cubic C1 Si1 (F-43m), Sc_Si substitutional defect at a 90° Shockley partial with C core, Burgers vector 1/6⟨112⟩, line along ⟨110⟩, glide plane (111), core structure: glide set, with the double-period reconstruction, one defect per 12.3 Å of line / r2SCAN / d_min(Sc–X) in bulk, X = any neighboring atom, charge state -1 2.10 Å / Löwdin atomic charge on Sc in the bulk (q = -1) 1.04 e